First-principles data

Formula	Space group	Case	Functional	Remark	Result	experimental value
BaPtZnIn	R3m, no. 160	+1.5% strain applied along the [0001] axis	r2SCAN	-	lowest optical phonon at the zone centre (negative if imaginary) 58.30 cm⁻¹	-
ScInTe₂	P6₃/mmc, no. 194	-	PBEsol	-	lowest optical phonon at the zone centre (negative if imaginary) 38.12 cm⁻¹	-
Mg2ScPd	F-43m	-	MACE-MPA-0 (machine-learned potential)	-	bulk modulus 63 GPa	-
Fe₅Ni	P4/mmm, no. 123	-	r2SCAN	not the ground state	lattice constant a 2.473 Å; lattice constant c 11.52 Å; density 7.965 g/cm³; mean distance to the nearest neighbour 2.473 Å	-
fcc Ir	Fm-3m	-2.25% uniaxial strain along [111], other dimensions held	PET-OMAD-S (machine-learned potential)	-	energy relative to the unstrained cell 18.54 meV/atom; uniaxial stress, positive in tension -19.20 GPa	-
Ba₂Mg₂Bi₂O	P6₃/mmc, no. 194	-	PET-OMat-S (machine-learned potential)	-	shear modulus (Hill average) 19.60 GPa; Young's modulus (Hill average) 49.38 GPa; elastic constant C11 59.53 GPa; elastic constant C12 30.18 GPa; elastic constant C13 19.60 GPa; elastic constant C33 52.58 GPa	-
SrPbCdO₂ICl	Cm, no. 8	-	PBEsol	-	bulk modulus 29 GPa	-
CuSn3O4	Amm2	-	rVV10	-	calculated band gap 0.00 eV	-
K₃LuBrCl₅	P1, no. 1	cell parameters taken from Rb₃LuBrCl₅	PBEsol	-	lowest optical phonon at the zone centre (negative if imaginary) 43.03 cm⁻¹; mean electronic relative permittivity 2.485; long-wavelength refractive index (mean over directions) 1.577	-
CdCo3Ge2	P6/mmm	-	MACE-MPA-0 (machine-learned potential)	-	shear modulus (Hill average) 68.24 GPa; Young's modulus (Hill average) 174.8 GPa; elastic constant C11 228.3 GPa; elastic constant C12 87.09 GPa; elastic constant C13 80.35 GPa; elastic constant C33 245.1 GPa	-
LaIr₂Al₂B	P4/mmm, no. 123	-	LDA	-	volume 16.2 Å³/atom	-
ScHfZnIn	P4mm	-	HISS	-	calculated band gap 0.00 eV	-
CsKAuP	Ama2, no. 40	cell parameters taken from RbKAuP	PBEsol	doubtful	static dielectric constant 13.8	-
At2Cl	C2	-	LDA	doubtful	hole mass (harmonic mean over directions) 1.218 m_e	-
K₂AgSb	Cmcm, no. 63	-	PBEsol	-	highest zone-centre vibration of the computed cell 196.7 cm⁻¹	-
LaNb2Ir2	Fmmm	-	HSE06	-	density of states within about 0.4 eV of the Fermi level 0.504 states/eV per atom; highest zone-centre vibration of the computed cell 288.7 cm⁻¹	-
Hf₂TiS₅Se	Cm, no. 8	-	HLE16	-	calculated band gap 0.61 eV	-
TiMo3S5Te3	P3m1	-	LDA	-	volume 19.5 Å³/atom	-
CaNb₂O₆ (calcium metaniobate)	C2/m, no. 12	-0.5% equibiaxial strain in (001)	r2SCAN	-	lattice constant a 9.940 Å; lattice constant b 3.797 Å; lattice constant c 7.244 Å; density 4.332 g/cm³; mean distance to the nearest neighbour 1.912 Å; shortest distance from O to its first shell of neighbours 1.808 Å	unstrained CaNb2O6 (orthorhombic, Pbcn): density = 4.7 g/cm³ (single crystal, directly measured, not X-ray, direct density measurement)
LiZrIrSn	F-43m, no. 216	-	LDA	-	hole mass (harmonic mean over directions) 0.655 m_e; shear modulus (Hill average) 84.22 GPa; Young's modulus (Hill average) 216.5 GPa; elastic constant C11 240.8 GPa; elastic constant C12 131.8 GPa	-
InGaPSb	P3m1, no. 156	-2% equibiaxial strain in (0001)	MGGAC	-	density of states within about 0.2 eV of the Fermi level 0.067 states/eV per atom	-
TiTa₂C₂	Immm, no. 71	cell parameters taken from HfTa₂C₂	r2SCAN	without LO-TO splitting	highest zone-center phonon frequency 622 cm-1	-
Ti5Sn	Cmmm	-	PBEsol	-	calculated band gap 0.00 eV	-
Be₂Zn₂Se₃Te	R3m, no. 160	-	PET-OMAD-S (machine-learned potential)	without LO-TO splitting	highest zone-center phonon frequency 538 cm-1	-
Mg₄PtZnGe₂	P-6m2, no. 187	-	r2SCAN	-	volume 18.4 Å³/atom	-
rutile tin dioxide	P4₂/mnm, no. 136	+3.6% shear deformation between [001] and [110]	PBEsol	-	lowest optical phonon at the zone centre (negative if imaginary) 103.4 cm⁻¹	-
CsH2I	Pmmn	-	LDA	-	hole mass (harmonic mean over directions) 1.252 m_e	-
TaPt₂SSe₅	P3m1, no. 156	+0.8% equibiaxial strain in (0001)	r²SCAN+D3(BJ)	-	strain normal to the (0001) plane -1.128 %	-
NbNi	P4/nmm, no. 129	-	HSE06	-	calculated band gap 0.00 eV	-
V₂ZrS₅Te	P3m1, no. 156	cell parameters taken from V₂MoS₅Te	r²SCAN+D3(BJ)	-	mean distance to the nearest neighbour 2.432 Å; mean distance from the Zr site to its 6 nearest neighbours 2.496 Å	-
Au₄Zn₂Al	I4/mmm, no. 139	-	vdW-DF-cx	doubtful: it relaxed to a cell whose proportions differ from the given one's by over 8%	volume 17.2 Å³/atom	-
Cd₂YSi₂	I4/mmm, no. 139	-	MS1	-	formation energy -0.10 eV/atom	-